DFT results

Calculations on a nearest-neighbor N_O–Ga_Al pair in theta-Al2O3 (space group C2/m, No. 12) (charge 0, spin 1/2, on the Al site with 4 O at a mean 1.77 Å and the O site with 3 Al at a mean 1.79 Å, about C1 symmetry, nucleus: O with 3 Al at 1.75 to 1.88 Å, 2.72 Å from the atom with the most spin) with PBEsol on HSE06 geometries yield an isotropic ¹⁷O hyperfine coupling a of -1.41 MHz, an axial ¹⁷O hyperfine coupling b (A∥ = a + 2b) of -3.79 MHz, a quadrupole coupling eQVzz/h of ¹⁷O of 2.67 MHz and a net spin on the atom (in its Voronoi cell) of 0.021 electrons.
With r2SCAN on HSE06 geometries, we obtain for a nearest-neighbor Ca_Ga–Be_Ga pair in beta-Ga2O3 (space group C2/m, No. 12) (charge -1, spin 1/2, on the Ga site with 4 O at a mean 1.84 Å and the Ga site with 6 O at a mean 2.00 Å, about C1 symmetry, nucleus: O with 1 Be at 1.63 Å and 2 Ga at 1.84 to 1.93 Å, 2.41 Å from the atom with the most spin) (remark: in a test radical the isotropic part was over 25% off the all-electron value) an isotropic ¹⁷O hyperfine coupling a of -26.3 MHz and an axial ¹⁷O hyperfine coupling b (A∥ = a + 2b) of -24.5 MHz.
With PBEsol on HSE06 geometries, we obtain for Mg on Hf's site next to Sn on Hf's site in monoclinic HfO2 (space group P21/c) (charge -1, spin 1/2, about C1 symmetry, nucleus: O with 1 Sn at 2.04 Å and 2 Hf at 2.07 to 2.18 Å, 2.72 Å from the atom with the most spin) (remark: this charge is never the stable one) an isotropic ¹⁷O hyperfine coupling a of -5.55 MHz, an axial ¹⁷O hyperfine coupling b (A∥ = a + 2b) of -11.3 MHz, a quadrupole coupling eQVzz/h of ¹⁷O of -3.35 MHz and a net spin on the atom (in its Voronoi cell) of 0.070 electrons.
With r2SCAN on HSE06 geometries, we obtain for Sc on Hf's site in HfZrO4 (space group Pc) (polar orthorhombic phase, Hf and Zr in alternate (001) planes, charge +1, spin 1, about C1 symmetry, nucleus: O with 1 Hf at 2.03 Å, 1 Sc at 2.14 Å and 1 Zr at 2.15 Å, 2.65 Å from the atom with the most spin) (remark: a lower, rearranged state exists; in a test radical the isotropic part was over 25% off the all-electron value) an isotropic ¹⁷O hyperfine coupling a of -9.01 MHz and an axial ¹⁷O hyperfine coupling b (A∥ = a + 2b) of -5.61 MHz.
With PBEsol on HSE06 geometries, we obtain for Cr on Zr's site in monoclinic ZrO2 (space group P21/c) (charge 0, spin 1, about C1 symmetry, nucleus: O with 1 Cr at 1.88 Å and 2 Zr at 2.08 Å, 1.88 Å from the atom with the most spin) an isotropic ¹⁷O hyperfine coupling a of 1.00 MHz, an axial ¹⁷O hyperfine coupling b (A∥ = a + 2b) of 3.60 MHz, a quadrupole coupling eQVzz/h of ¹⁷O of -3.12 MHz and a net spin on the atom (in its Voronoi cell) of 0.034 electrons.
Calculations on a nearest-neighbor Cu_i–S_O pair in quartz (SiO2) (space group P3221, No. 154) (charge 0, spin 1/2, about C1 symmetry, nucleus: O with 2 Si at 1.62 to 1.63 Å, 4.48 Å from the atom with the most spin) with HSE (remark: this charge is never the stable one) yield an isotropic ¹⁷O hyperfine coupling a of -5.82 MHz, an axial ¹⁷O hyperfine coupling b (A∥ = a + 2b) of -2.20 MHz, a quadrupole coupling eQVzz/h of ¹⁷O of -4.98 MHz, a field-gradient asymmetry η of 0.34, a net spin on the atom (in its Voronoi cell) of 0.015 electrons and a net s spin on the atom (in its PAW sphere) of 0.001 electrons.